Simulation summary

According to DFT-r2SCAN, Ta$_{3}$Ir$_{4}$Al in P4/mmm has an imaginary part of the dielectric constant due to interband transitions at 3 eV of 21 and an imaginary part of the dielectric constant due to interband transitions at 5 eV of 12.

According to r²SCAN+rVV10 shifted to the HSE06 gap, MnN$_{2}$Br$_{2}$ in C2/m has a static refractive index n(0) of 1.74, an optical dielectric constant of 3.02, a 589 nm refractive index of 1.77, an optical anisotropy Δn in the long-wavelength limit of 0.083, a birefringence Δn at 589 nm of 0.087 and a V$_{d}$ of 37.